HSE predicts that a N–vacancy defect pair (NP–VGa) in GaP (gallium phosphide) (charge -2, spin 1/2, about C1 symmetry, nucleus: P with 4 Ga at 2.36 to 2.41 Å, 3.96 Å from the atom with the most spin) (remark: the isotropic part lacks core polarization) has an isotropic ³¹P hyperfine coupling a of 39.1 MHz and an axial ³¹P hyperfine coupling b (A∥ = a + 2b) of 15.8 MHz.